TiV2Mo in Immm, (010) surface
functional: r2SCAN+rVV10
surface formation energy: 2.63 J m⁻²

CuHgTe2 in I-42d, (114) surface
functional: r2SCAN meta-GGA
surface formation energy: 0.29 J m⁻²

Ag4Hg3Sn2Se9 in P1, (01-1) surface
functional: r2SCAN+rVV10
surface formation energy: 0.37 J m⁻²

PSbSnZn(10-1) surface in Cc, No. 9
functional: r2SCAN meta-GGA
surface formation energy: 0.55 J m⁻²